Simulation summary

| crystal | space group | case | method | uniaxial stress, positive in tension [GPa] |
|---|---|---|---|---|
| Ge2Si | Pmn21 | -3% uniaxial strain along [001] | DFT (LDA) | -2.798 |